First-principles data

formula & space group & functional & result \\
\hline
In2Sr3As4 & C2/c & r2SCAN+rVV10 & bulk elastic modulus 46 GPa \\
NbTlB2O6 & Pna2_1 & DFT-r2SCAN & band gap pressure coefficient -4.0 meV/GPa; calculated hydrostatic deformation potential of the gap (dE_g/dlnV) 0.15 eV; K 37.7 GPa \\
HgCu2GeTeSe3 & Cm & r2SCAN+rVV10 & interband part of Im ε(ω) at a photon energy of 3 eV 7.0; interband part of Im ε(ω) at a photon energy of 5 eV 8.5 \\
La5As4Se & Immm & r2SCAN+rVV10 & reflectivity at 450 nm 30 %; reflectivity at 550 nm 31 %; reflectivity at 633 nm 33 %; reflectivity at 650 nm 33 % \\